First-principles data

Task: estimate the r2SCAN+rVV10 result for hexagonal KCdSeF (space group P6$_{3}$mc).
Answer: mean electron mass 0.23 m_e